Simulation summary

compound, space group, method, remark, ΔE_mix vs. Pmmm Ti2SiGe and Pmmm Hf2SiGe [meV atom⁻¹]
ordered Hf0.5Ti0.5Si0.5Ge0.5, "Pmmm, #47", LAK, doubtful: it includes the strain energy of another functional's geometry, 12.10